Formula & System & Method & Remark & Result \\
\hline
(100) silicon with a 2×1 dimer reconstruction and every dimer atom singly F-terminated & etch step F2(g) → F (on a further Si) + F (on the site's neighbour Si and the site's own Sn), with the surface's Si-Sn (the named bond) parted (the first reaction of F2 near the Sn-Si back bond of (*Si)2SnF2; once the site has reacted with 1 F2; Sn in place of the reacting Si atom), 1.18 nm² cell & HSE06-D3(BJ)//r2SCAN+rVV10 & its k-points omit Γ, so the gap may be too wide; the saddle may be that of another motion & theoretical E_g of the thin slab at the TS, surface states included 1.82 eV \\
(101)-oriented α-cristobalite SiO2 with 4.9 single surface silanol groups per square nanometer & etch step (*NH)SiF3 + H2O(g) → *NH2 + SiF3(OH)(g) (H2O breaking the last Si-N back bond), 1.63 nm² cell & r2SCAN+rVV10 & - & theoretical thin-slab bandgap (before the etch step, surface states included) 6.18 eV; theoretical post-step slab gap (thin slab, incl. surface states, free of gaseous products) 5.31 eV \\
NH2/NH-terminated β-Si3N4(0001) (6.0 NH2/nm², 6.0 NH/nm²) & etch step (*N)2TiF2 + H2O(g) → (*N)TiF2(OH) + *NH (H2O breaking the Ti-N back bond; once the site has reacted with 1 HF; Ti in place of the reacting Si atom; the site also has a dative bond to *NH2), 1.50 nm² cell & HSE06-D3(BJ)//r2SCAN+rVV10 & - & theoretical thin-slab bandgap (before the etch step, surface states included) 3.66 eV; energy of the highest occupied state of the initial slab, referenced to vacuum -5.26 eV; vacuum-aligned LUMO level of the starting slab -1.59 eV; theoretical E_g of the thin slab at the TS, surface states included 3.44 eV; theoretical E_g of the thin slab with adsorbed products, surface states included 3.65 eV \\